compound & system & theory & remark & energy to detach one atom as an isolated adatom [eV] \\
\hline
Ta_4 on Si(111):CH$_3$, one CH$_3$ per outermost Si atom & lowest-energy geometry found, no chemical reaction with the support & r2SCAN+rVV10 & this method missed its lab check; may include a change of the surface itself; includes a change of depth between the clusters; rests on an intact structure that is metastable against reacting with the surface & 5.56 \\